DFT results

According to DFT-r2SCAN, MgPt<sub>2</sub>Au<sub>8</sub> [C2/m] has a V<sub>zz</sub>(Pt) of 2.99 ×10²¹ V/m² and an asymmetry parameter η of the Pt EFG tensor of 0.77. According to DFT-r2SCAN, CrCo2Os [Cmcm] has a V<sub>zz</sub>(Os) of 6.77 ×10²¹ V/m², an asymmetry parameter η of the Os EFG tensor of 0.28, a magnitude of the Os quadrupole coupling constant of 141 MHz and a highest zero-field quadrupole resonance frequency of the Os nuclei of 71.3 MHz. According to DFT-r2SCAN, CaAg<sub>2</sub>Au [P2<sub>1</sub>/c] has a V<sub>zz</sub>(Au) of -16.9 ×10²¹ V/m² and an asymmetry parameter η of the Au EFG tensor of 0.59. At the DFT-r2SCAN level, La<sub>3</sub>PtIn [C2/m] shows a V<sub>zz</sub>(Pt) of -30.9 ×10²¹ V/m² and an asymmetry parameter η of the Pt EFG tensor of 0.70. According to DFT-r2SCAN, Fe<sub>3</sub>Pt [Cmcm] has a V<sub>zz</sub>(Pt) of -2.70 ×10²¹ V/m² and an asymmetry parameter η of the Pt EFG tensor of 0.71. At the r2SCAN+rVV10 level, Ag2HgSnS4 [I-42m] shows a V<sub>zz</sub>(Hg) of 8.59 ×10²¹ V/m², an asymmetry parameter η of the Hg EFG tensor of 0.00, a magnitude of the Hg quadrupole coupling constant of 80.4 MHz and a highest zero-field quadrupole resonance frequency of the Hg nuclei of 40.2 MHz. According to DFT-r2SCAN, CaAuGa<sub>3</sub> [Cmcm] has a V<sub>zz</sub>(Au) of -13.8 ×10²¹ V/m² and an asymmetry parameter η of the Au EFG tensor of 0.33. At the DFT-r2SCAN level, Pt<sub>6</sub>Al<sub>2</sub>B [Fm-3m] shows a V<sub>zz</sub>(Pt) of -9.25 ×10²¹ V/m² and an asymmetry parameter η of the Pt EFG tensor of 0.00. According to DFT-r2SCAN, La2Pd5Pt [Pbam] has a V<sub>zz</sub>(Pt) of -26.0 ×10²¹ V/m² and an asymmetry parameter η of the Pt EFG tensor of 0.02. According to r2SCAN+rVV10, Rb<sub>2</sub>CaHg<sub>2</sub>Se<sub>4</sub> [C2/m] has a V<sub>zz</sub>(Hg) of 19.2 ×10²¹ V/m², an asymmetry parameter η of the Hg EFG tensor of 0.91, a magnitude of the Hg quadrupole coupling constant of 180 MHz and a highest zero-field quadrupole resonance frequency of the Hg nuclei of 102 MHz. At the DFT-r2SCAN level, IrPdGa2 [P4/mmm] shows a V<sub>zz</sub>(Ir) of 11.2 ×10²¹ V/m², an asymmetry parameter η of the Ir EFG tensor of 0.00, a magnitude of the Ir quadrupole coupling constant of 222 MHz and a highest zero-field quadrupole resonance frequency of the Ir nuclei of 111 MHz. At the r2SCAN+rVV10 level, MgHgSe<sub>2</sub> [Cm] shows a V<sub>zz</sub>(Hg) of -45.4 ×10²¹ V/m² and an asymmetry parameter η of the Hg EFG tensor of 0.31. According to DFT-r2SCAN, Zr<sub>4</sub>IrSi [P4/mcc] has a V<sub>zz</sub>(Ir) of -29.3 ×10²¹ V/m² and an asymmetry parameter η of the Ir EFG tensor of 0.00. According to DFT-r2SCAN, TiPdPt<sub>2</sub> [P4/mmm] has a V<sub>zz</sub>(Pt) of -11.2 ×10²¹ V/m² and an asymmetry parameter η of the Pt EFG tensor of 0.45. According to DFT-r2SCAN, MnPd<sub>3</sub>Pt<sub>2</sub> [Cmmm] has a V<sub>zz</sub>(Pt) of 1.21 ×10²¹ V/m² and an asymmetry parameter η of the Pt EFG tensor of 0.26. At the DFT-r2SCAN level, LaPdAuSn<sub>2</sub> [P2<sub>1</sub>/m] shows a V<sub>zz</sub>(Au) of -12.5 ×10²¹ V/m², an asymmetry parameter η of the Au EFG tensor of 0.08, a magnitude of the Au quadrupole coupling constant of 166 MHz and a highest zero-field quadrupole resonance frequency of the Au nuclei of 83.0 MHz. According to DFT-r2SCAN, Y<sub>4</sub>AuSeS<sub>2</sub> [P2/m] has a V<sub>zz</sub>(Au) of 22.4 ×10²¹ V/m², an asymmetry parameter η of the Au EFG tensor of 0.84, a magnitude of the Au quadrupole coupling constant of 296 MHz and a highest zero-field quadrupole resonance frequency of the Au nuclei of 165 MHz. According to DFT-r2SCAN, ScAuAl<sub>4</sub>Ge<sub>2</sub> [R-3m] has a V<sub>zz</sub>(Au) of 8.73 ×10²¹ V/m² and an asymmetry parameter η of the Au EFG tensor of 0.00. According to DFT-r2SCAN, Zr<sub>2</sub>IrPt [Amm2] has a V<sub>zz</sub>(Ir) of 21.9 ×10²¹ V/m², an asymmetry parameter η of the Ir EFG tensor of 0.33, a magnitude of the Ir quadrupole coupling constant of 433 MHz, a highest zero-field quadrupole resonance frequency of the Ir nuclei of 220 MHz, a V<sub>zz</sub>(Pt) of 26.8 ×10²¹ V/m² and an asymmetry parameter η of the Pt EFG tensor of 0.06. According to DFT-r2SCAN, Y<sub>3</sub>Pt<sub>7</sub>Au<sub>2</sub> [R-3m] has a V<sub>zz</sub>(Au) of -24.2 ×10²¹ V/m², an asymmetry parameter η of the Au EFG tensor of 0.00, a magnitude of the Au quadrupole coupling constant of 320 MHz and a highest zero-field quadrupole resonance frequency of the Au nuclei of 160 MHz. At the DFT-r2SCAN level, RhIrZn<sub>4</sub>Ge<sub>2</sub> [P-6m2] shows a V<sub>zz</sub>(Ir) of -5.20 ×10²¹ V/m², an asymmetry parameter η of the Ir EFG tensor of 0.00, a magnitude of the Ir quadrupole coupling constant of 103 MHz and a highest zero-field quadrupole resonance frequency of the Ir nuclei of 51.3 MHz. At the DFT-r2SCAN level, TiPd<sub>2</sub>Au<sub>2</sub> [C2/m] shows a V<sub>zz</sub>(Au) of -6.77 ×10²¹ V/m², an asymmetry parameter η of the Au EFG tensor of 0.26, a magnitude of the Au quadrupole coupling constant of 89.5 MHz and a highest zero-field quadrupole resonance frequency of the Au nuclei of 45.3 MHz. According to r2SCAN+rVV10, C<sub>12</sub>H<sub>20</sub>AuF<sub>6</sub>N<sub>4</sub>Sb [P-1] has a V<sub>zz</sub>(Au) of -60.6 ×10²¹ V/m², an asymmetry parameter η of the Au EFG tensor of 0.26, a magnitude of the Au quadrupole coupling constant of 801 MHz and a highest zero-field quadrupole resonance frequency of the Au nuclei of 405 MHz. According to DFT-r2SCAN, Ta2PtGa3 [P63/mmc] has a V<sub>zz</sub>(Pt) of 7.92 ×10²¹ V/m² and an asymmetry parameter η of the Pt EFG tensor of 0.00.